| crystal | symmetry | case | method | density ρ [g/cm3] | mean nearest-neighbor separation [Å] |
|---|---|---|---|---|---|
| monoclinic Ge4SeS3 | Pm, no. 6 | Pm ordering, 33% unlike pairs | r2SCAN+rVV10 | 3.982 | 2.428 |